| formula | space group | case | functional | distance from the Re atom to its nearest neighbour, As (charge +2) [Å] | displacement of the Re atom from the lattice site (charge +2) [Å] | distance from the Re atom to its nearest neighbour, As (charge +1) [Å] | displacement of the Re atom from the lattice site (charge +1) [Å] | distance from the Re atom to its nearest neighbour, As (charge 0) [Å] | displacement of the Re atom from the lattice site (charge 0) [Å] |
|---|---|---|---|---|---|---|---|---|---|
| CuAu-ordered GaAlAs2 | P-4m2 | Re on Al's site, an ordered alloy | r²SCAN | 2.40 | 0.03 | 2.41 | 0.03 | 2.40 | 0.02 |
| InAl3As4 | P-43m | Re on Al's site, an ordered alloy | r²SCAN | 2.42 | 0.02 | 2.43 | 0.01 | 2.43 | 0.01 |